{"compound": "monoclinic W2N3", "space_group": "Cm", "method": "r2SCAN", "incompressibility [GPa]": 287}
{"compound": "antiperovskite Ni3InN", "method": "r2SCAN", "incompressibility [GPa]": 203}
{"compound": "orthorhombic SrAg2GeSe4", "space_group": "I222", "method": "r²SCAN+rVV10", "incompressibility [GPa]": 45}
{"compound": "orthorhombic YNiIr2Si2", "space_group": "Imma", "method": "r2SCAN", "incompressibility [GPa]": 200}
{"compound": "TiCu3", "space_group": "Pmmn", "method": "r2SCAN", "incompressibility [GPa]": 159}
{"compound": "monoclinic Ba2MnO3", "space_group": "C2/c", "method": "r²SCAN+U", "incompressibility [GPa]": 75}
{"compound": "NbNiSi2", "space_group": "P4/nmm", "method": "r2SCAN", "incompressibility [GPa]": 184}
{"compound": "cubic La3Pd6Al2", "space_group": "Im-3m", "method": "r2SCAN", "incompressibility [GPa]": 91}
{"compound": "orthorhombic Nb4SiC2", "space_group": "Cmcm", "method": "r2SCAN", "incompressibility [GPa]": 239}
{"compound": "orthorhombic Hf2ZnC", "space_group": "Cmcm", "method": "r2SCAN", "incompressibility [GPa]": 146}
{"compound": "rhombohedral NaTlO2", "space_group": "R-3m", "method": "r2SCAN", "incompressibility [GPa]": 89}
{"compound": "YCuW2O8", "space_group": "P2/c", "method": "r²SCAN+rVV10", "incompressibility [GPa]": 108}
{"compound": "rhombohedral Dy2Fe14Al3", "space_group": "R3m", "method": "r2SCAN", "incompressibility [GPa]": 120}
{"compound": "hexagonal Ca3Al", "space_group": "P6_3/m", "method": "r2SCAN", "incompressibility [GPa]": 22}
{"compound": "tetragonal Y4Al2O", "space_group": "I4/mmm", "method": "r2SCAN", "incompressibility [GPa]": 71}
{"compound": "Sc8C3OS4", "space_group": "R-3m", "method": "PBEsol", "incompressibility [GPa]": 136}